HSE06-D3(BJ) predicts that the band of the bend of OH bonded to Si (mixed with the Si-O stretch of OH bonded to Si; motion of the slab's own bonds; 4 modes per cell) at the reacting site after the step O-SiMe3* + SiCl4 → O-SiCl3* + SiMe3Cl (earlier: SiMe3(NMe2) binds at O-H and loses NMe2 as HNMe2) on α-cristobalite SiO2(101) with 4.9 single silanols per nm² (1.6 nm² cell) (remark: such values missed their lab check in r2SCAN+rVV10; the product may have lower forms) has a harmonic wavenumber (intensity-weighted mean) of 888 cm-1.